Q: What does G₀W₀@r2SCAN give for ordered BeTe₀.₅Se₀.₅ (space group P4̄m2, #115)?
A: The hole Fermi-surface complexity factor from one-shot GW is 0.9, the mh* (G0W0, lightest direction) is 0.37 m0, the maximum directional hole effective mass (G₀W₀) is 0.55 m0, the assured G₀W₀ valence-band complexity factor is 0.9 and the assured DOS mass md* for holes from G₀W₀ is 0.37 m0.

Q: What does G₀W₀@r2SCAN give for ordered Cd₀.₅Zn₀.₅Te (space group I4̄2d, #122)?
A: The hole Fermi-surface complexity factor from one-shot GW is 1.6, the mh* (G0W0, lightest direction) is 0.49 m0, the maximum directional hole effective mass (G₀W₀) is 0.50 m0, the assured G₀W₀ valence-band complexity factor is 1.6 and the assured DOS mass md* for holes from G₀W₀ is 0.66 m0.

Task: estimate the G₀W₀@r2SCAN result for In4AsP3 (space group Amm2).
Answer: hole Fermi-surface complexity factor from one-shot GW 1.3, mh* (G0W0, lightest direction) 0.33 m0, maximum directional hole effective mass (G₀W₀) 0.69 m0, assured G₀W₀ valence-band complexity factor 1.3 and assured DOS mass md* for holes from G₀W₀ 0.56 m0

Q: What does G₀W₀@r2SCAN give for wolframite-type ScNbO₄ (space group P2/c, #13)?
A: The hole Fermi-surface complexity factor from one-shot GW is 4.1, the mh* (G0W0, lightest direction) is 2.32 m0, the maximum directional hole effective mass (G₀W₀) is 5.69 m0, the assured G₀W₀ valence-band complexity factor is 2.6 and the assured DOS mass md* for holes from G₀W₀ is 5.18 m0.

Task: estimate the G₀W₀@r2SCAN result for Hf3 O12 Ra4 Ti1 (space group P4/mmm, #123).
Answer: hole Fermi-surface complexity factor from one-shot GW 1.0, assured G₀W₀ valence-band complexity factor 0.9 and assured DOS mass md* for holes from G₀W₀ 1.60 m0

Q: What does G₀W₀@r2SCAN give for chalcopyrite LiInTe2 (space group I-42d)?
A: The hole Fermi-surface complexity factor from one-shot GW is 0.9, the mh* (G0W0, lightest direction) is 0.55 m0, the maximum directional hole effective mass (G₀W₀) is 0.66 m0, the assured G₀W₀ valence-band complexity factor is 0.9 and the assured DOS mass md* for holes from G₀W₀ is 0.59 m0.

Q: What does G₀W₀@r2SCAN give for ordered MgSe₀.₅S₀.₅ (space group P4̄m2, #115)?
A: The hole Fermi-surface complexity factor from one-shot GW is 0.9, the mh* (G0W0, lightest direction) is 1.16 m0, the maximum directional hole effective mass (G₀W₀) is 2.39 m0, the assured G₀W₀ valence-band complexity factor is 0.9 and the assured DOS mass md* for holes from G₀W₀ is 1.32 m0.

Task: estimate the G₀W₀@r2SCAN result for In1 Na1 Te2 (space group I4/mcm, #140).
Answer: hole Fermi-surface complexity factor from one-shot GW 3.4, mh* (G0W0, lightest direction) 0.53 m0, maximum directional hole effective mass (G₀W₀) 0.73 m0, assured G₀W₀ valence-band complexity factor 3.4 and assured DOS mass md* for holes from G₀W₀ 1.32 m0

Q: What does G₀W₀@r2SCAN give for Ac1 Ga1 O3 (space group Pm3̄m, #221)?
A: The hole Fermi-surface complexity factor from one-shot GW is 7.5, the mh* (G0W0, lightest direction) is 1.51 m0, the maximum directional hole effective mass (G₀W₀) is 1.51 m0, the assured G₀W₀ valence-band complexity factor is 2.8 and the assured DOS mass md* for holes from G₀W₀ is 3.43 m0.

Q: What does G₀W₀@r2SCAN give for Ga7AlP8 (space group F-43m)?
A: The hole Fermi-surface complexity factor from one-shot GW is 2.6, the mh* (G0W0, lightest direction) is 0.52 m0, the maximum directional hole effective mass (G₀W₀) is 0.52 m0, the assured G₀W₀ valence-band complexity factor is 2.6 and the assured DOS mass md* for holes from G₀W₀ is 0.98 m0.

Task: estimate the G₀W₀@r2SCAN result for perovskite CdHfO₃.
Answer: hole Fermi-surface complexity factor from one-shot GW 3.5, mh* (G0W0, lightest direction) 3.44 m0, maximum directional hole effective mass (G₀W₀) 4.83 m0, assured G₀W₀ valence-band complexity factor 3.3 and assured DOS mass md* for holes from G₀W₀ 7.10 m0

Task: estimate the G₀W₀@r2SCAN result for Hf3 O8 Sn1 (space group P2, #3).
Answer: hole Fermi-surface complexity factor from one-shot GW 2.6, mh* (G0W0, lightest direction) 1.93 m0, maximum directional hole effective mass (G₀W₀) 5.10 m0, assured G₀W₀ valence-band complexity factor 1.9 and assured DOS mass md* for holes from G₀W₀ 4.28 m0

Task: estimate the G₀W₀@r2SCAN result for Bi1 Ca1 K1 (space group P4/nmm, #129).
Answer: hole Fermi-surface complexity factor from one-shot GW 2.8, mh* (G0W0, lightest direction) 1.69 m0, maximum directional hole effective mass (G₀W₀) 6.01 m0, assured G₀W₀ valence-band complexity factor 1.5 and assured DOS mass md* for holes from G₀W₀ 2.19 m0

Q: What does G₀W₀@r2SCAN give for Ag1 Ga1 Mg2 S4 (space group I4̄2m, #121)?
A: The hole Fermi-surface complexity factor from one-shot GW is 3.3, the mh* (G0W0, lightest direction) is 2.08 m0, the maximum directional hole effective mass (G₀W₀) is 4.43 m0, the assured G₀W₀ valence-band complexity factor is 3.3 and the assured DOS mass md* for holes from G₀W₀ is 5.57 m0.